DFT results

CuHg₂AlTe₄ [Pmn2₁] (under uniaxial strain of -3% in the [100] direction, other dimensions fixed) was studied in r2SCAN, where its median ħω of optical transitions equals 3.663 eV, its energy difference ΔE with respect to the unstrained lattice equals 6.803 meV/atom and its tension-positive uniaxial stress equals -2.310 GPa.
Within rev-vdW-DF2, BNH₅I [Cmc2₁] is found to have a median ħω of optical transitions of 7.573 eV.
Within MS-B86bl, Sn₄PbCdSe₆ [C2/m] is found to have a median ħω of optical transitions of 2.007 eV.
ordered Mg₂Zn₀.₅Hg₀.₅As₂ [P3m1] (ε_[0001] = -4.5%, uniaxial) was studied in TASK, where its median ħω of optical transitions equals 4.591 eV.
La₂PbI₂ [R3̄m] (+1% (001) biaxial strain, out-of-plane dimension fixed) was studied in LDA, where its median ħω of optical transitions equals 1.280 eV.
Within r2SCAN, MgGa₂HfO₆ [R3] is found to have a median ħω of optical transitions of 10.33 eV.
chalcopyrite silver aluminium diselenide [I4̄2d] was studied in MS0, where its median ħω of optical transitions equals 5.875 eV.
anatase TiO2 [I41/amd] (-1.5% uniaxial strain along [100]) was studied in PBEsol, where its median ħω of optical transitions equals 5.424 eV, its energy difference ΔE with respect to the unstrained lattice equals 1.987 meV/atom and its tension-positive uniaxial stress equals -3.564 GPa.
Within r2SCAN, NaBaP [F4̄3m] is found to have a median ħω of optical transitions of 3.994 eV.
Within TASK, Rb₂PbCd₂Se₄ [C2/m] (P = 4 GPa) is found to have a median ħω of optical transitions of 6.004 eV.
hafnium germanate [C2/m] was studied in PBEsol, where its median ħω of optical transitions equals 9.082 eV.
NaO₂I [C2/c] was studied in MGGAC, where its median ħω of optical transitions equals 6.296 eV.
Within MN15-L, Hf₂TiS₅Se [P3m1] (keeping the Hf₂SnS₅Se lattice) is found to have a median ħω of optical transitions of 4.009 eV.
Na₄Y₂ScInS₈ [C2/m] (+3% biaxial strain parallel to (100)) was studied in PBEsol, where its median ħω of optical transitions equals 5.318 eV, its energy difference ΔE with respect to the unstrained lattice equals 11.29 meV/atom and its mean in-plane stress (negative in compression) equals 2.758 GPa.
Within G0W0+BSE, ordered Mg₀.₅Zn₀.₅Se₀.₂₅Te₀.₇₅ [P4̄m2] is found to have a median ħω of optical transitions of 5.316 eV.
Within r2SCAN, 2H-YCuO₂ [P6₃/mmc] (-4.5% biaxial strain parallel to (0001)) is found to have a median ħω of optical transitions of 6.956 eV, an energy difference ΔE with respect to the unstrained lattice of 42.40 meV/atom and a mean in-plane stress (negative in compression) of -10.19 GPa.
Within r2SCAN+rVV10, CdGeMg₂O₄ [Pmm2] (keeping the CdSnMg₂O₄ lattice) is found to have a median ħω of optical transitions of 5.059 eV.
Within mBEEF, Ba₂AgLiTe₂F₂ [P4̄m2] is found to have a median ħω of optical transitions of 5.358 eV.
Within PBEsol, stannite CZGeS is found to have a median ħω of optical transitions of 4.260 eV.
Within rev-vdW-DF2, SbNO₂F₆ [Cmmm] (P = 4 GPa) is found to have a median ħω of optical transitions of 9.419 eV.
Within revTPSS, BeCaO2 [I-42d] is found to have a median ħω of optical transitions of 9.335 eV.
Within PBEsol, Pb₂ZrSnO₆ [P4/mmm] is found to have a median ħω of optical transitions of 5.785 eV.
Within r2SCAN+rVV10, mercuric cyanamide [P2₁/c] (-1.5% (001) biaxial strain, out-of-plane dimension fixed) is found to have a median ħω of optical transitions of 6.531 eV.
Within PBEsol, InAl3BP5 [R3m] (on the lattice of InAl3BAs5) is found to have a median ħω of optical transitions of 4.082 eV.
InAlCl6 [C2] (+1% uniaxial strain along [100]) was studied in rev-vdW-DF2, where its median ħω of optical transitions equals 8.880 eV, its energy difference ΔE with respect to the unstrained lattice equals 0.201 meV/atom and its tension-positive uniaxial stress equals 0.433 GPa.
Within r2SCAN, Li₂TlCl₅ [I4mm] is found to have a median ħω of optical transitions of 9.015 eV.
HgBrI [Cmc21] (at 1 GPa) was studied in rev-vdW-DF2, where its median ħω of optical transitions equals 4.786 eV.
Within SCAN+rVV10, gallium orthovanadate [P2/c] (keeping the GaTaO₄ lattice) is found to have a median ħω of optical transitions of 4.418 eV.
Within r2SCAN, Fr2KScCl6 [Fm-3m] is found to have a median ħω of optical transitions of 10.57 eV.
Within r2SCAN, SnTa₂O₆ [C2/c] is found to have a median ħω of optical transitions of 6.533 eV.
CaGeC₂O₆ [R3̄] (keeping the CaSnC₂O₆ lattice) was studied in HSE06+BSE, where its median ħω of optical transitions equals 6.930 eV.
ordered Si₀.₅Ge₀.₅ [P4̄m2] (+1% biaxial strain parallel to (100)) was studied in r2SCAN-L, where its median ħω of optical transitions equals 3.707 eV, its energy difference ΔE with respect to the unstrained lattice equals 2.438 meV/atom and its mean in-plane stress (negative in compression) equals 1.997 GPa.